Computed values

Ag₇Ni (Fmmm) / mBEEF / electronic DOS in a window of about ±0.4 eV centered on the Fermi energy: 0.416 states/eV per atom
Al₃Ge₂La (P6₃/mmc), Cd_Al defect (7-fold site), 1-in-18 replacement / rev-vdW-DF2 / electronic DOS in a window of about ±0.4 eV centered on the Fermi energy: 0.427 states/eV per atom
Bi₂Ni₃Se₂ (I2₁3) / SCAN / electronic DOS in a window of about ±0.4 eV centered on the Fermi energy: 0.318 states/eV per atom
Mg₃Pt₂Sn₂ (P6₃/mmc), Ag_Mg defect (11-fold site), 1-in-18 replacement / HSE / electronic DOS in a window of about ±0.4 eV centered on the Fermi energy: 0.261 states/eV per atom
Ca4MgIn3 (R-3m), Si substituting for In (14-fold site), 1 in 12 / HSE / electronic DOS in a window of about ±0.4 eV centered on the Fermi energy: 0.367 states/eV per atom
LaZrN2 (R-3m), P substituting for N, 1 in 14 / HSE / electronic DOS in a window of about ±0.4 eV centered on the Fermi energy: 0.230 states/eV per atom
AlB2-type B₂Mo / DFT-LDA / electronic DOS in a window of about ±0.4 eV centered on the Fermi energy: 0.501 states/eV per atom
AuCuIn (I4mm), Zn substituting for Cu, 1 in 9 / GGA-PBEsol / electronic DOS in a window of about ±0.4 eV centered on the Fermi energy: 0.299 states/eV per atom
ScIrGa (Pnma) / HISS / electronic DOS in a window of about ±0.4 eV centered on the Fermi energy: 0.399 states/eV per atom
A15 AuTa₃, Ge_Au defect, 1-in-8 replacement / r²SCAN / electronic DOS in a window of about ±0.4 eV centered on the Fermi energy: 0.967 states/eV per atom
Ga₄La₃Y (P4/mmm), Cᵢ⁰ defect, 32 atoms/cell / HSE / electronic DOS in a window of about ±0.4 eV centered on the Fermi energy: 0.426 states/eV per atom
Ca₄Pd₃Rh (P4/mmm), V_Pd⁰ defect (site 1 of 3), 32 atoms/cell / HSEsol / electronic DOS in a window of about ±0.4 eV centered on the Fermi energy: 0.291 states/eV per atom
HfTi5N5 (C2/m), Zr substituting for Ti (site 1 of 3), 20% Zr / GGA-PBEsol / electronic DOS in a window of about ±0.4 eV centered on the Fermi energy: 0.427 states/eV per atom
LaMgPdSi₂ (I4̄m2), Sn_Si defect, 1-in-10 replacement / BEEF-vdW / electronic DOS in a window of about ±0.4 eV centered on the Fermi energy: 0.284 states/eV per atom
Cl₁₀K₄OW₂ (Fmmm), Br_Cl defect (3-fold site), 1-in-20 replacement / HSEsol (remark: doubtful: the cells may differ in a second way, such as a distortion that only some of them made, so their differences needn't come from the stated change) / electronic DOS in a window of about ±0.4 eV centered on the Fermi energy: 0.274 states/eV per atom
B₃Fe₂ (P6₃/mmc), Ni_Fe defect, doped with 25% nickel / r²SCAN / electronic DOS in a window of about ±0.4 eV centered on the Fermi energy: 0.358 states/eV per atom
MoN (P6₃/mmc), K_Mo defect (site 1 of 2), 1-in-16 replacement / GGA-PBEsol / electronic DOS in a window of about ±0.4 eV centered on the Fermi energy: 0.381 states/eV per atom
GaInNb₂Pd₄ (Pmmm), Li_Pd defect, 1-in-16 replacement / r²SCAN / electronic DOS in a window of about ±0.4 eV centered on the Fermi energy: 0.609 states/eV per atom
CuPtTaZn (F4̄3m), Fe_Pt defect, 1-in-8 replacement / r²SCAN / electronic DOS in a window of about ±0.4 eV centered on the Fermi energy: 0.465 states/eV per atom
BiP₂Sc₃ (P6₃/mmc) / r²SCAN+SOC / electronic DOS in a window of about ±0.4 eV centered on the Fermi energy: 0.369 states/eV per atom
Hf₂S₄TaTe₂ (P3m1), Sb_Ta defect, 1-in-4 replacement / r²SCAN+D3(BJ) / electronic DOS in a window of about ±0.4 eV centered on the Fermi energy: 0.285 states/eV per atom
B₂Ir₂LaN (I4/mmm), S_N defect, 1-in-5 replacement / HSE / electronic DOS in a window of about ±0.4 eV centered on the Fermi energy: 0.110 states/eV per atom
C₃MoSi₂ (P6₃mc), C_Si⁰ defect (site 1 of 2), 48 atoms/cell / r²SCAN / electronic DOS in a window of about ±0.4 eV centered on the Fermi energy: 0.291 states/eV per atom
In2SnBi2 (C2/m), Al substituting for Sn, 12.5% Al / HSE (remark: doubtful) / electronic DOS in a window of about ±0.4 eV centered on the Fermi energy: 0.345 states/eV per atom
Sn5Ge7 (P3), Ga substituting for Sn (next to 1 Ge and 3 Sn), 1 in 15 / HSE12s / electronic DOS in a window of about ±0.4 eV centered on the Fermi energy: 0.116 states/eV per atom
Ag₁₄GaSn (Amm2), V_Ag⁰ defect (site 5 of 7), 32 atoms/cell / SG4 / electronic DOS in a window of about ±0.4 eV centered on the Fermi energy: 0.306 states/eV per atom
SSe₇Ta₄ (Cm) / r²SCAN+D3(BJ) / electronic DOS in a window of about ±0.4 eV centered on the Fermi energy: 0.490 states/eV per atom
delafossite CoO₂Pd (R3̄m), Bi_Co defect, doped with 25% bismuth / SCAN / electronic DOS in a window of about ±0.4 eV centered on the Fermi energy: 0.447 states/eV per atom
MoPAs (C2/m) / vdW-DF3-opt2 / electronic DOS in a window of about ±0.4 eV centered on the Fermi energy: 0.326 states/eV per atom
NbIrNiZn (I-4m2) / r²SCAN (remark: doubtful: the average over energy may be far from the value at the Fermi level itself, and can even change the other way) / electronic DOS in a window of about ±0.4 eV centered on the Fermi energy: 0.547 states/eV per atom
Cu₃Sn (P6₃/mmc), Ir_Cu defect, 1-in-18 replacement / r²SCAN / electronic DOS in a window of about ±0.4 eV centered on the Fermi energy: 0.298 states/eV per atom
Ag₅Cu₄ (R3) / r²SCAN+SOC / electronic DOS in a window of about ±0.4 eV centered on the Fermi energy: 0.273 states/eV per atom